First-principles data

## Ga1 Nb1 Zr1 in I4/mmm, #139
DFT-r2SCAN results
remark: metallic, and in good metals electrons carry most of the heat
B/G ratio: 2.85
longitudinal speed of sound: 5.24 km s⁻¹
sound velocity vT (shear mode): 2.56 km s⁻¹
average sound speed v_avg: 2.88 km s⁻¹
Debye temp.: 322 K
κ_min: 0.81 W m⁻¹ K⁻¹

## Cl4 Np1 O2 Tl2 in C2/m, #12
r2SCAN+U results
volume: 25.7 Å³ per atom

## Au4 Ge2 Sr1 in C2/m, #12
DFT-r2SCAN results
absorption cross section per unit volume of a small sphere in water from 400 to 700 nm: 16 μm²/μm³
absorption cross section per unit volume of a small sphere in water from 700 to 1350 nm: 4.7 μm²/μm³

## Co4 Ga11 Zn1 in P2/m, #10
DFT-r2SCAN results
zinc electric field gradient (Vzz): -12.2 ×10²¹ V/m²
EFG asymmetry parameter η at the Zn site: 0.09
magnitude of CQ(Zn): 35.9 MHz
frequency of the uppermost Zn NQR line: 10.7 MHz

## Au2 Sr1 Zn1 in Pnma, #62
DFT-r2SCAN results
⟨ε2^inter⟩ (800–2500 nm): 31

## Zr3AlC2 MAX phase
DFT-r2SCAN results
elastic stiffness constant C11: 326 GPa
elastic stiffness constant C12: 75.6 GPa
elastic stiffness constant C13: 72.2 GPa
elastic stiffness constant C33: 267 GPa
elastic stiffness constant C44: 105 GPa

## Ga1 La6 Mg1 in I4/mmm, #139
DFT-r2SCAN results
electron occupation of the 4p subshell per gallium atom: 2.2
band center ε_4p − EF of occupied Ga states: -1.39 eV

## Ag2 La3 Pd6 in Im-3m, #229
DFT-r2SCAN results
absorption cross section per unit volume of a small sphere in water from 400 to 700 nm: 16 μm²/μm³
absorption cross section per unit volume of a small sphere in water from 700 to 1350 nm: 4.9 μm²/μm³